## MgCd2TeO6 (P21/c, no. 14)
r2SCAN meta-GGA results
ρ_calc: 6.83 g cm⁻³
decomposition energy (negative if stable): -4 meV per atom
crystal binding energy relative to isolated atoms: 3.98 eV per atom

## α-caesium antimony chloride (P-3m1, no. 164)
G0W0 from r2SCAN (with r2SCAN's spin-orbit coupling added) results
computed G0W0+SOC direct band gap: 3.80 eV
computed offset of the smallest direct gap above the band gap in G0W0 with SOC: 0.17 eV

## SrHfAs2 (R-3m), temperature: 300, grain: 50
Boltzmann equation in PET-MAD, on a structure that the potential relaxed and DFT didn't results
fractional contribution of the wave-like channel to κph at T = 300 K from the BTE using a machine-learning potential (MLP): 1 %
proportion of heat-carrying phonon scattering due to 4-phonon interactions at 300 K (Peierls-Boltzmann equation, machine-learning force field): 7 %
Λ50 at 300 K (phonon BTE, MLIP): 23.3 nm
a-axis lattice thermal conductivity at 300 K (BTE, machine-learned potential): 5.01 W/(m K)
MLIP-BTE κl ∥ b at 300 K: 5.01 W/(m K)
c-axis phonon thermal conductivity κph at T = 300 K (Boltzmann transport equation, MLFF): 4.35 W/(m K)

## BeSn2OF4 (C2/m)
r2SCAN+rVV10 results
mean atomic volume: 14 Å3/atom

## SrSi(PO4)2 (C2/m)
r2SCAN meta-GGA results
mean atomic volume: 12 Å3/atom

## intermetallic AcAu (Pm-3m, no. 221)
r2SCAN meta-GGA results
ΔHf: -0.8 eV per atom

## intermetallic Li2YSn (F-43m, no. 216)
r2SCAN meta-GGA results
total magnetic moment per atom: 0.0 μB per atom

## Bi2O2Te (I4/mmm)
r2SCAN+rVV10 results
total magnetic moment per atom: 0.0 μB per atom

## chalcopyrite MgSiP2 (I-42d)
r2SCAN+rVV10 results
total magnetic moment per atom: 0.0 μB per atom

## intermetallic RaSr3 (Pm-3m, no. 221)
anisotropic Eliashberg theory in PBEsol results
superconducting critical temperature Tc (anisotropic Migdal–Eliashberg): 0.0 K

## strontium indium oxide (Fd-3m, no. 227)
r2SCAN meta-GGA results
K0: 129 GPa

## thallous borohydride (Pnma, no. 62)
r2SCAN meta-GGA results
ρ_calc: 4.70 g cm⁻³
decomposition energy (negative if stable): 5 meV per atom
crystal binding energy relative to isolated atoms: 3.02 eV per atom

## CuGe2P3 (Cmc21, no. 36)
derived from a calculation of effective masses (r2SCAN on HSE06+D3's structure, without spin-orbit coupling) results
r2SCAN-calculated electron vs. hole anisotropy contrast: 3.4

## vanadium antimonate (P21/m, no. 11)
GW (G0W0 from r2SCAN) results
computed VBM–CBM gap: 3.8 eV

## RaPdPtO4 (radium palladium platinum oxide) (Pnma, no. 62)
r2SCAN meta-GGA results
ΔHf: -1.3 eV per atom

## Ir4Zn3Ge (iridium zinc germanide) (Im-3m, no. 229)
r2SCAN meta-GGA results
mean atomic volume: 14 Å3/atom